Within PBEsol, orthorhombic MnCo3Ga2 [Cmmm] is found to have a density of states within about 0.2 eV of the Fermi level of 0.546 states/eV per atom, a spin polarisation near the Fermi level of 50.25 %, a shear modulus (Hill average) of 85.45 GPa, a Young's modulus (Hill average) of 224.9 GPa, a largest spin moment on one atom of 2.818 μB and a Poisson's ratio (Hill average) of 0.316. Within mBEEF, triclinic GeC2Sn3Si2 [P1] (remark: doubtful: it includes the strain energy of another functional's geometry) is found to have an energy of mixing from Ge3Sn3Si2 and C3Sn3Si2 in the Cm structure of 35.08 meV/atom. Fr2NiHF3 [Fmm2] was studied in r2SCAN, where its mean electron effective mass equals 2.36 electron masses. YScGa [P4/nmm] was studied in LDA, where its density of states within about 0.4 eV of the Fermi level equals 1.312 states/eV per atom. Within HSE06, the (110) surface of Ti2Nb2CN3 [P4mm] (6.5 Å film) (remark: doubtful: it includes the strain energy of another functional's geometry) is found to have a surface energy of 1.4 J/m². S_Se (site 3 of 3) in trigonal ZrMoSe3Te [P3m1] (substituted fraction x = 1/12) was studied in rVV10, where its substitution energy equals -0.7 eV. Within PET-OMAD-S (machine-learned potential), hexagonal La2AuZnSi2 [P-6m2] is found to have a volume of 22 Å³ per atom. Within HSE12s+SOC, a free-standing 2D crystal of monoclinic Sb2AsSe2 [C2/m] (2 monolayers) is found to have an electron affinity of 3.8 eV.